Calculated properties

r2SCAN predicts that tetragonal CuY3N2S2 in P-4m2 has a volume per atom of 20.4 Å3/atom.
PBEsol predicts that trigonal CoPdAg2In in P3m1 (ε_biax = +1.6% in the (0001) plane) (remark: without LO-TO splitting) has a maximum zone-center phonon frequency (no LO-TO splitting) of 197 cm-1.